Calculated properties

crystal  symmetry  method  result
Ag2In2GeO6  #12  r²SCAN  energy separation between the two highest valence bands 0.93 eV
Mg2[B2O4(OH)](OH)  #14  r²SCAN  energy separation between the two highest valence bands 0.00 eV
RbTlGeOSe2  #12  r²SCAN+rVV10  absolute value of the nuclear quadrupole coupling constant of oxygen 5.58 MHz; position of the highest-frequency peak in the oxygen NQR spectrum 1.49 MHz
Rb2SrSnBr6  #14  r²SCAN+rVV10  absolute value of the nuclear quadrupole coupling constant of strontium 6.81 MHz; position of the highest-frequency peak in the strontium NQR spectrum 1.13 MHz; electric field gradient V_zz at Sn 1.27 ×10²¹ V/m²; (V_xx − V_yy)/V_zz at the Sn site 0.39